We ran r2SCAN on a near-interface Si dangling bond (Ge, O and Si back bonds) with extra F in HfO₂/SiO₂/Si₀.₅Ge₀.₅(001) (Si₀.₅Ge₀.₅ strained to Si) (depth 0.6 Å in Si₀.₅Ge₀.₅ from interface 1, upper Si₀.₅Ge₀.₅(001)/SiO₂ interface) (remark: one site in one model; the site was built around H, so may be tight; a lower structure may be missing; not checked against measurements) and found that its binding energy (positive if bound) relative to interstitial F 6.6 Å into the Si0.5Ge0.5 (Fermi level at the VBM of Si0.5Ge0.5) is 3.25 eV, its binding energy (positive if bound) relative to interstitial F 6.6 Å into the Si0.5Ge0.5 (Fermi level at mid-gap of Si0.5Ge0.5) is 3.27 eV and its binding energy (positive if bound) relative to interstitial F 6.6 Å into the Si0.5Ge0.5 (Fermi level at the CBM of Si0.5Ge0.5) is 3.06 eV.